RuSnSe (P21/c, no. 14) by r2SCAN → average volume per atom 20 Å^3/atom